First-principles data

[r2SCAN+U] CrB4O6N in F-43m: average sound velocity vm = 7.92 km/s, longitudinal sound velocity along the fastest direction = 12.11 km/s, minimum sound velocity over all directions = 7.06 km/s, characteristic acoustic impedance of the polycrystalline material = 43.3 MRayl, κ_min (Cahill, 300 K) = 1.86 W/(m K)
[r2SCAN+rVV10] HfBiSb in P4/nmm: computed bandgap = 0.00 eV
[full matrix elements in PBEsol, on HSE06's bands] Pr(SH)2Br in P21/m: electron mobility calculated with full electron–phonon matrix elements = 32 cm² V⁻¹ s⁻¹
[DFT (r2SCAN)] perovskite CaMnO3 in Pnma: total magnetic moment per atom = 0.00 μB/atom
[hybrid DFT (HSE06)] Ho3OsO7 in C2221 (remark: 4f levels left out): computed Eg^dir = 2.38 eV
[DFT (r2SCAN)] Mg4Ti2O3N3 in P-3m1: average volume per atom = 9.5 Å³ per atom
[an independent-particle absorption spectrum (r2SCAN, shifted to HSE06's gap)] Ba2ZrSbO6 in R3: computed optical absorption edge minus bandgap = 0.11 eV, birefringence at a wavelength of 589 nm = 0.047, RI at 589 nm = 2.22
[r2SCAN+rVV10] CdI2-type SiS2 in P-3m1: shear modulus G = 32 GPa, Young modulus = 79 GPa
[DFT (r2SCAN)] Mg9GaO8 in P-3m1: shear modulus G = 111 GPa, Young modulus = 264 GPa
[DFT (r2SCAN)] Sr2HfO4 in P42/ncm: shear modulus G = 64 GPa, Young modulus = 165 GPa
[r2SCAN+U] monoclinic wolframite-type CuWO4 in P2/c: bulk elastic modulus = 151 GPa; vs experiment: CuWO4 (P-1): bulk modulus 139 GPa
[optB86b-vdW] BiZn(OH)Te2·5H2O in Cm: formation enthalpy = -0.90 eV atom⁻¹